{"compound": "Sc4PtZn2Ga", "space_group": "R-3m", "system": "Lu substituting for Sc (8-fold site), 1 in 16", "method": "r2SCAN+SOC", "remark": "doubtful: it includes the strain energy of another functional's geometry", "substitution energy [eV]": 0.14}
{"compound": "BaLa₂O₂", "space_group": "I4/mmm", "system": "(101) surface plane, film thickness 12.2 Å", "method": "WC", "work function [eV]": 0.81}